At the PBEsol level, Fe substituting for Ni (site 2 of 2) in Ni2AgCuIn8 (P422) (1 in 4) shows an electronic DOS in a window of about ±0.4 eV centered on the Fermi energy of 0.494 states/eV per atom, a near-EF spin polarization of -14.01 %, a M_tot per cell of 2.535 μB and a largest on-site spin moment of 2.179 μB.